{"formula": "zinc-blende gallium(III) arsenide", "case": "Mn substitutional on Ga, charge -1, spin 5/2, about Td symmetry, nucleus: As with 3 Ga at 2.42 Å and 1 Mn at 2.51 Å, 2.51 Å from the atom with the most spin, mean of 4 alike", "xc": "PBEsol on HSE06 geometries", "remark": "the isotropic part lacks core polarization; in a test radical the isotropic part was over 25% off the all-electron value", "Fermi contact hyperfine constant of ⁷⁵As [MHz]": 5.40, "⁷⁵As dipolar hyperfine coupling A_dip (A∥ = A_iso + 2A_dip) [MHz]": 0.08}
{"formula": "a-In–Ga–Zn–O with cation ratio In:Ga:Zn = 3:2:1", "case": "O atom (bonded to 2 In, 1 Ga and 1 Zn; 3.51 Å from the defect) at an O vacancy (charge 0; the missing O was bonded to 1 In, 1 Ga and 1 Zn; nearest metals Zn at 1.5 Å, Ga at 1.7 Å, In at 2.5 Å, In at 3.1 Å and Ga at 3.4 Å)", "xc": "HSE06 on r2SCAN geometries", "remark": "such values missed their lab check; a learned potential made the glass", "¹⁷O QCC (C_Q) [MHz]": -2.97}
{"formula": "the gas-phase ligand exchange HfH3(CH3O) + AlH3 → HfH4 + AlH2(CH3O)", "xc": "PBE0-D3(BJ)//ωB97X-D3(BJ)", "remark": "not checked against measurements", "ΔH_rxn at 298 K [kJ/mol]": 88.2}
{"formula": "amorphous Ga-Zn mixed oxide with a molar Ga-to-Zn ratio of 2:1", "case": "Ga atom (bonded to 4 O; 2.56 Å from the defect) at interstitial H (charge +1; as a hydroxyl; nearest metals Ga at 2.5 Å, Ga at 2.6 Å, Ga at 2.7 Å, Zn at 2.9 Å and Ga at 2.9 Å)", "xc": "r²SCAN", "remark": "such values missed their lab check; a learned potential made the glass; includes a lasting rearrangement of the glass", "⁷¹Ga QCC (C_Q) [MHz]": 19.0, "ηQ": 0.48}
{"formula": "a-In–Ga–Zn–O with cation ratio In:Ga:Zn = 10:1:1", "case": "O atom (bonded to 3 In; 3.23 Å from the defect) at an O vacancy with one H 2.3 Å away (charge -1; as H on metal; the missing O was bonded to 3 In; the metals nearest to the vacant site are In at 1.5 Å, In at 1.9 Å, In at 2.3 Å, In at 3.1 Å and In at 3.5 Å)", "xc": "r²SCAN", "remark": "such values missed their lab check; a learned potential made the glass; it may ionize in a larger cell; metals trap two of the electrons, and in HSE06 such forms are almost never as stable as charge +1", "¹⁷O QCC (C_Q) [MHz]": 4.46, "ηQ": 0.37}
{"formula": "reaction in which HCl cleaves the Sn–N bond of SnF3-NHSn(OH)3, a model fragment of an oxidised tin nitride surface, in an aqueous medium", "case": "1 M pre-complexed etchant, +3 explicit H2O, new metal-ligand bond forms first", "xc": "ωB97M-V/C-PCM//B3LYP-D4", "remark": "this method missed its lab check; no saddle was found, so a constrained structure stands in for it; includes the metal's uptake of water; the metal may hold too few waters; forms with a further bridge, which can be much lower, were left out", "ΔG of TS2 vs. separated reactants (Sn–N cleavage, 25 °C) [kJ/mol]": -126.3}
{"formula": "CH3OH(ad) on a Mo(110) slab preloaded with 2.3 C5H4Et groups per nm²", "case": "1.75 nm² surface supercell", "xc": "rev-vdW-DF2", "remark": "this method missed its lab check on clean surfaces; the clean surface's cell may differ in width; it binds differently on the clean surface", "coverage-induced change in adsorption energy from the clean surface (positive if weaker) [eV]": 0.36}
{"formula": "rutile titania", "case": "Ti vacancy, net magnetization 0 μB (q = -2), 1 μB (q = -3), metastable geometry for q = -3", "xc": "HISS", "remark": "one charge is never the lowest (negative U); depends on the cell's size; the host also self-traps holes; such values missed their lab check", "PL FWHM (0 K, hole capture, initial charge -3) [eV]": 0.66}
{"formula": "EtSH adsorbed on Si(100)-(2×1), with one Br on each dimer atom", "case": "adsorbed without dissociation, 0.85/nm²", "xc": "r2SCAN+rVV10", "Bader net charge on the adsorbed molecule or its fragments [e]": 0.00, "adsorption-induced vacuum level shift [eV]": -0.05}
{"formula": "wurtzite gallium(III) nitride", "sg": "P63mc, #186", "case": "pair made of a Li substitutional on Ga and a Ge substitutional on Ga, charge 0, spin 1/2, about Cs symmetry, nucleus: N with 4 Ga at 1.95 Å, 2.99 Å from the atom with the most spin", "xc": "PBEsol on HSE06 geometries", "isotropic part of the nitrogen-14 hyperfine tensor [MHz]": 2.62, "axial part b of the ¹⁴N hyperfine interaction (A∥ = a_iso + 2b) [MHz]": 2.85, "¹⁴N NQCC [MHz]": 0.30, "N↑ − N↓ in the atom's Voronoi cell [electrons]": 0.053}
{"formula": "silicon dioxide (SiO2)", "case": "silicon recoil atom, α-quartz lattice, CN = 4 (O), N_atoms = 180, T = 0 K, angle of recoil to [10-10] ≈ 3°, to an outward bond vector = 50°, impact parameter b = 1.0 Å for O at 4.0 Å along the recoil direction, E_PKA = 35.7 eV, single run", "xc": "r2SCAN molecular dynamics", "final number of oxygen vacancies (V_O)": 0.00, "final number of silicon vacancies (V_Si)": 0.00, "number of displaced atoms remaining (interstitial, off-site or antisite)": 5, "like-atom replacement count": 0.00, "final PKA displacement [angstrom]": 1.6}
{"formula": "a-In–Ga–Zn–O with cation ratio In:Ga:Zn = 2:3:1", "case": "O atom (bonded to 1 In and 2 Ga; to 2 In and 2 Ga without the defect; 2.54 Å from the defect) at an O vacancy with one H 2.9 Å away (charge -1; as H on metal; the missing O was bonded to 1 In and 2 Ga; the metals nearest to the vacant site are Ga at 1.4 Å, Ga at 1.6 Å, In at 2.2 Å, Ga at 2.8 Å and Ga at 3.5 Å)", "xc": "r²SCAN", "remark": "such values missed their lab check; a learned potential made the glass; metals trap two of the electrons, and in HSE06 such forms are almost never as stable as charge +1", "¹⁷O QCC (C_Q) [MHz]": 5.32, "ηQ": 0.40}
{"formula": "the transition state of the gas-phase protolysis SiH2(OCH3)2 + H2 → SiH3OCH3 + CH3OH", "case": "singlet path", "xc": "ωB97X-D3(BJ)", "r_Si–O (breaking bond) [angstrom]": 1.86, "Si-O Mayer bond order (breaking bond)": 0.63, "H···H distance (breaking bond) [angstrom]": 1.18, "Mayer bond order of the scissile H–H bond": 0.35, "Si···H separation in the nascent bond [angstrom]": 1.76, "Mayer bond order of the incipient Si···H bond": 0.58}
{"formula": "a-In–Ga–Zn–O with cation ratio In:Ga:Zn = 1:3:2", "case": "O atom (neighbours Ga at 1.79 Å (which has 4 O), Ga at 1.96 Å (5 O), In at 2.33 Å (4 O); 3.23 Å from the defect) at an O vacancy with one H 2.5 Å away (charge -1; as H on metal; the missing O was bonded to 2 In, 1 Ga and 1 Zn; the metals nearest to the vacant site are In at 1.8 Å, In at 1.9 Å, Ga at 2.3 Å, Zn at 2.5 Å and Zn at 3.7 Å)", "xc": "LAK on r2SCAN geometries", "remark": "such values missed their lab check; a learned potential made the glass; metals trap two of the electrons, and in HSE06 such forms are almost never as stable as charge +1", "¹⁷O QCC (C_Q) [MHz]": 5.10, "ηQ": 0.34}
{"formula": "4H-SiC", "sg": "P63mc", "case": "vanadium (V, which isn't a vacancy) on Si's site next to a vacancy of Si, 4H polytype, charge -1, spin 1, on the hexagonal site of Si and the quasi-cubic site of Si, about Cs symmetry, nucleus: V with 4 C at 1.77 to 2.01 Å, part of the defect, 3.1 Å from the atom with the most spin", "xc": "r2SCAN on HSE06 geometries", "remark": "transition-metal guests' couplings missed their lab check; the orbital term is left out, and may be large", "isotropic ⁵¹V hyperfine coupling constant [MHz]": -1.79, "dipolar ⁵¹V hyperfine coupling T (A∥ = a_iso + 2T) [MHz]": 2.09}
{"formula": "bare Ge(100) in the p(2×2) buckled-dimer reconstruction", "case": "C atom (bonded to N and 2 C; one of 2 alike) of intact adsorbed benzotriazole, θ = 0.78 nm⁻²", "xc": "r2SCAN+rVV10", "length of the C–N bond [angstrom]": 1.37, "d_C-C [angstrom]": 1.40, "vertical offset Δz from the highest non-H atom of the pre-adsorption surface [angstrom]": 2.2}
{"formula": "m-hafnium dioxide", "case": "pair made of the H interstitial and the Hf vacancy, net magnetization 0 μB (q = +1), 1 μB (q = 0), metastable geometry for q = 0", "xc": "r²SCAN", "remark": "the carrier changes its orbital on the way; one vibration describes it poorly; the host also self-traps holes; such barriers missed their lab check, and real ones can be far lower", "classical hole-capture energy barrier from the crossing of the configuration-coordinate curves, initial charge 0 [eV]": 0.19}
{"formula": "amorphous In-Ga mixed oxide with a molar In-to-Ga ratio of 1:1", "case": "O atom (of a hydroxyl; neighbours Ga at 1.87 Å (which has 4 O), Ga at 1.94 Å (5 O); H at 0.997 Å; 1.0 Å from the defect) at an O vacancy holding two H (charge +2; as one H on metal and a hydroxyl; the missing O was bonded to 3 Ga; nearest metals Ga at 1.9 Å, Ga at 2.0 Å, Ga at 2.4 Å, In at 3.3 Å and Ga at 3.3 Å)", "xc": "r²SCAN", "remark": "not checked against measurements; a learned potential made the glass; without the cell's charged background, about 0.2 eV higher per unit of positive charge; with the core hole its sign may differ", "initial-state oxygen 1s core-electron binding energy minus its mean value in the film without defects [eV]": 0.92, "initial-state ΔBE(O 1s) vs. the same atom without the defect [eV]": 1.17}
{"formula": "SiH2I2 + CF3 → SiHI2 + CHF3 (abstraction, gas phase)", "xc": "ωB97X-D3(BJ)", "entropy of activation at 298 K with respect to the free reactants (doublet channel, 1 bar standard state) [J/(mol K)]": -135.1, "ΔZPVE from the separated reactants to the doublet TS [kJ/mol]": -7.3}
{"formula": "O adsorbed on clean Nb(110), coverage 1.1 nm⁻²", "case": "surface unit cell of 0.92 nm²", "xc": "r2SCAN+rVV10", "remark": "this method missed its lab check on level shifts", "work function [eV]": 4.60, "ΔΦ relative to the unmodified surface [eV]": -0.09}
{"formula": "OH-terminated m-ZrO2(-111) (4.5 bridging OH nm⁻²)", "case": "N atom (in C4H13N2Si; bonded to 2 C and Si, and to Zr of the surface) of the adsorbed product of the step O-H* + SiH(NMe2)3 → O-SiH(NMe2)2* + HNMe2, θ = 0.75 nm⁻²", "xc": "r2SCAN ΔSCF on r2SCAN+rVV10 geometries", "remark": "its lab check passed, but had no case like this; the product may have lower forms", "EB(N 1s) (adsorbate-free surface E_vac = 0, calibrated to one experimental line) [eV]": 403.77}
{"formula": "sinoite (disilicon dinitride oxide)", "case": "Mn substitutional on Si, charge +1, spin 1, about C1 symmetry, nucleus: N with 1 Mn at 1.76 Å and 2 Si at 1.76 Å, 1.76 Å from the atom with the most spin, the lower in isotropic coupling's size of 2 such", "xc": "PBEsol on HSE06 geometries", "isotropic part of the nitrogen-14 hyperfine tensor [MHz]": -2.10, "axial part b of the ¹⁴N hyperfine interaction (A∥ = a_iso + 2b) [MHz]": -1.91, "N↑ − N↓ in the atom's Voronoi cell [electrons]": 0.099}
{"formula": "metallic rhodium (Rh)", "sg": "Fm-3m, #225", "case": "fluorine atoms randomly occupying rhodium lattice sites, 5.8 defects per 100 lattice sites, static lattice, directionally averaged", "xc": "LDA + Kubo-Greenwood on PBEsol geometries", "remark": "many defects may have changed form on relaxing", "residual electrical resistivity [μΩ-cm]": 21.4, "residual electrical resistivity normalized by defect concentration [μΩ cm per % of sites]": 3.7}
{"formula": "amorphous Ga-Zn mixed oxide with a molar Ga-to-Zn ratio of 1:5", "case": "Ga atom (bonded to 4 O; to 5 O without the defect; 2.42 Å from the defect) at an O vacancy (charge 0; the missing O was bonded to 1 Ga and 2 Zn; nearest metals Zn at 1.6 Å, Zn at 1.6 Å, Ga at 2.4 Å, Zn at 2.7 Å and Zn at 2.8 Å)", "xc": "r²SCAN", "remark": "not checked against measurements; a learned potential made the glass; with the core hole its sign may differ", "initial-state gallium 1s core-electron binding energy minus its mean value in the film without defects [eV]": 0.48, "initial-state ΔBE(Ga 1s) vs. the same atom without the defect [eV]": 0.40}
{"formula": "rutile stannic oxide", "case": "pair made of a Zn substitutional on Sn and a Ta substitutional on Sn, charge 0, spin 1/2, about Cs symmetry, nucleus: Sn with 6 O at 2.01 to 2.08 Å, 4.7 Å from the atom with the most spin", "xc": "HSE06", "remark": "the isotropic part lacks core polarization", "isotropic component of the tin-119 hyperfine tensor [MHz]": 14.8, "anisotropic part (A∥ − a)/2 of the ¹¹⁹Sn hyperfine interaction [MHz]": 0.33}
{"formula": "V_O near the a-La2O3/a-HfO2 interface", "case": "at a depth of 5.2 Å in amorphous HfO2 from interface 2, 3-fold coordinated by Hf", "xc": "HISS", "remark": "one site in one model; includes a wider rearrangement of the stack; not converged with the cell's size; a lower structure may be missing; the same calculation in HSE06 missed its lab check", "ε(+2/0) − E_VBM, a-La2O3 [eV]": 4.14}
{"formula": "aqueous cleavage of the Si-O bond of Si(OH)2-O in the ring Si(OH)2O(SiH2O)3 (a cluster model of SiO2) by HF", "case": "with 3 extra explicit water molecules and 1 M etchant, via an associative route", "xc": "PBE0-D3(BJ)/SMD//B3LYP-D4", "remark": "this method missed its lab check; the change with temperature is unreliable", "log10 of the pseudo-first-order Eyring rate constant per bond in s⁻¹ at 80 °C and 1 mol/L etchant": 2.1}
{"formula": "AlN(0001) slab with three F adatoms per four first-layer Al atoms", "case": "surface Al atom (bonded to 3 N, and to C of the adsorbate; 1.8 Å below the adsorbate-free surface's top heavy atom) beside reacted ZnEt2 (split into C2H5Zn (on F) and C2H5 (on Al)), θ = 1.00 nm⁻²", "xc": "r2SCAN+rVV10", "remark": "the slab has an unscreened polarization field; other products may be lower", "shortest Al–N bond length [angstrom]": 1.85, "longest Al–N bond length [angstrom]": 1.88, "length of the Al-C bond to the adsorbed species [angstrom]": 2.36}
{"formula": "gaseous NbCl4(NHtBu)", "case": "name: (tert-butylamido)tetrachloroniobium", "xc": "G0W0@ωB97X-D3(BJ)//ωB97X-D3(BJ)", "remark": "not checked against measurements", "binding energy of the occupied level numbered 25 from the HOMO, degenerate sets counted once [eV]": 28.4}
{"formula": "gallium(III) antimonide (GaSb)", "sg": "F-43m, #216", "case": "Te_Sb at the Sb core of the 90° Shockley partial dislocation, Burgers vector 1/6⟨112⟩, line along ⟨110⟩, glide plane (111), core structure: glide set, with the double-period reconstruction, one defect per 17.3 Å of line", "xc": "r²SCAN", "Te nearest-neighbour distance at the dislocation core (q = -1) [angstrom]": 2.66, "Löwdin Q(Te), core site, charge state -1 [e]": 0.17, "distance of the lowest-energy site from the dislocation core centre, charge state -1 [angstrom]": 3.7, "excess Voronoi volume, in the undecorated dislocation core, of the lowest-energy site for defect charge -1 [%]": -2.3}
{"formula": "gas-phase dissociative electron attachment e⁻ + MnEt(CO)4 → Mn(CO)4 + C2H5⁻", "xc": "B2GP-PLYP-D3(BJ)//ωB97X-D3(BJ)", "remark": "not checked against measurements; the double hybrid and the other functionals disagree; a ground state's spin is unsure; spin-contaminated", "0 K thermochemical limit for the reaction [eV]": 3.57}
{"formula": "amorphous In-Zn mixed oxide with a molar In-to-Zn ratio of 1:3", "case": "Zn atom (neighbours O at 1.91, 2.00, 2.07 and 2.41 Å; H at 1.65 Å; nearest metal Zn at 2.86 Å; 1.65 Å from the defect) at an O vacancy with one H 3.7 Å away (charge -1; as H on metal; the missing O was bonded to 4 Zn; the metals nearest to the vacant site are Zn at 1.3 Å, Zn at 1.7 Å, Zn at 1.7 Å, Zn at 2.8 Å and In at 3.3 Å)", "xc": "r²SCAN", "remark": "such values missed their lab check; a learned potential made the glass; it may ionize in a larger cell; metals trap two of the electrons, and in HSE06 such forms are almost never as stable as charge +1; includes a lasting rearrangement of the glass", "electric quadrupole interaction constant C_Q(⁶⁷Zn) [MHz]": 18.2, "ηQ": 0.57}